| formula | space group | system | method | remark | result |
|---|---|---|---|---|---|
| MgNbOsGa | F-43m, #216 | neutral Nb_{Mg}, 32-atom cell | HSE06 | doubtful | net spin magnetisation per cell 0.500 Bohr magnetons; largest single-site spin moment (m_max) 0.231 Bohr magnetons |
| Rb3PtH5 | P4/mbm, #127 | Au_{Pt}, 1 in 4 | vdW-DF-cx | - | net spin magnetisation per cell 1 Bohr magnetons; largest single-site spin moment (m_max) 0.166 Bohr magnetons |
| Li2TaO3 | C2/m, #12 | neutral V_{Li} (site 3 of 3), 36-atom cell | PBEsol | doubtful: the moment doesn't fit the electron count, so bands are partly filled on this k-mesh | net spin magnetisation per cell 0.687 Bohr magnetons; largest single-site spin moment (m_max) 0.053 Bohr magnetons |
| monoclinic Ba2BiTaO6 | - | Ru_{Ta}, 1 in 4 | PBEsol | - | net spin magnetisation per cell 3 Bohr magnetons; largest single-site spin moment (m_max) 1.659 Bohr magnetons |
| delafossite ScCuO2 | R-3m | As substituting for Cu, 1 in 7 | PBEsol+SOC | - | net spin magnetisation per cell 1.995 Bohr magnetons; largest absolute orbital contribution to an atom's magnetic moment 0.005 Bohr magnetons |
| Y6NiSb2 | P-62m | neutral Y interstitial, 27-atom cell | HISS | doubtful | net spin magnetisation per cell 6.258 Bohr magnetons |
| cesium tetraiodoferrate(III) | P2_1/c, #14 | Te_{I} (site 4 of 4), 1 in 16 | r2SCAN+rVV10 | not the ground state | net spin magnetisation per cell 19 Bohr magnetons; largest single-site spin moment (m_max) 3.717 Bohr magnetons |
| Sc4InGaN6 | Pmm2 | neutral Sc vacancy (site 4 of 4), 24-atom cell | r2SCAN | doubtful: the moment doesn't fit the electron count, so bands are partly filled on this k-mesh | net spin magnetisation per cell 2.167 Bohr magnetons; largest single-site spin moment (m_max) 0.309 Bohr magnetons |
| Ruddlesden-Popper Ba2ZrO4 | I4/mmm | Lu substituting for Ba, 1 in 10 | PBEsol | doubtful | net spin magnetisation per cell 0.101 Bohr magnetons; largest single-site spin moment (m_max) 0.008 Bohr magnetons |
| BaSr2ZnF8 | P2/m, #10 | neutral V_{F} (3-fold site), 36-atom cell | AM05 | - | net spin magnetisation per cell 1 Bohr magnetons; largest single-site spin moment (m_max) 0.503 Bohr magnetons |
| ordered MgSe0.5Te0.5 | Cm, #8 | In_{Mg} (site 4 of 4), 1 in 16 | r2SCAN+D3(BJ) | - | net spin magnetisation per cell 1 Bohr magnetons; largest single-site spin moment (m_max) 0.253 Bohr magnetons |
| ordered BaSe1.5S0.5 | P1, #1 | N_{S}, 25% N | mBJ | - | net spin magnetisation per cell 1 Bohr magnetons; largest single-site spin moment (m_max) 0.555 Bohr magnetons |
| Ba3ZrFe2O9 | P-3m1, #164 | K_{Ba} (site 2 of 2), 1 in 9 | r2SCAN+rVV10 | - | net spin magnetisation per cell 23 Bohr magnetons |
| Sr2CdO3 | Imm2, #44 | neutral V_{Cd}, 30-atom cell | PBEsol | - | net spin magnetisation per cell 2 Bohr magnetons; largest single-site spin moment (m_max) 0.214 Bohr magnetons |
| Mn2ZnGa | P4/mmm, #123 | neutral Ga_{Mn}, 32-atom cell | r2SCAN | doubtful | net spin magnetisation per cell 48.34 Bohr magnetons |
| Hf2ZrS3Se3 | P31m, #157 | neutral Cu_{i}, 27-atom cell | LDA | doubtful | net spin magnetisation per cell 0.000 Bohr magnetons; largest single-site spin moment (m_max) 0.000 Bohr magnetons |
| ordered In0.5Al0.5P0.5As0.5 | R3m, #160 | neutral Al_{P} (next to 1 Al and 3 In), 32-atom cell | LDA | doubtful | net spin magnetisation per cell 0.213 Bohr magnetons; largest single-site spin moment (m_max) 0.058 Bohr magnetons |
| 1T-ZrTe2 | P-3m1 | Re substituting for Zr, 1 in 9 | r2SCAN+SOC | doubtful | net spin magnetisation per cell 2.071 Bohr magnetons |
| Ta3Nb3AsP5 | Cm, #8 | neutral V_{Ta} (site 1 of 3), 36-atom cell | r2SCAN | - | net spin magnetisation per cell 1.017 Bohr magnetons; largest single-site spin moment (m_max) 0.107 Bohr magnetons |
| CrTi2ZrN4 | P4/mmm, #123 | Nb_{Zr}, 1 in 4 | HISS | doubtful | net spin magnetisation per cell 6.42 Bohr magnetons |
| Li3TaSSe3 | R3m | As substituting for Se, 1 in 12 | PBEsol | - | net spin magnetisation per cell 1 Bohr magnetons; largest single-site spin moment (m_max) 0.333 Bohr magnetons |
| NaNiAsO4 | R-3 | Mo substituting for As, 1 in 6 | r2SCAN | - | net spin magnetisation per cell 11 Bohr magnetons; largest single-site spin moment (m_max) 1.679 Bohr magnetons |
| AlSeI | C2/m, #12 | S_{I}, 1 in 12 | r2SCAN+D3(BJ)-ATM | doubtful | net spin magnetisation per cell 0.276 Bohr magnetons; largest single-site spin moment (m_max) 0.063 Bohr magnetons |
| CuGaBr4 | I-4, #82 | Te_{Br}, 1 in 20 | LDA | - | net spin magnetisation per cell 1 Bohr magnetons; largest single-site spin moment (m_max) 0.641 Bohr magnetons |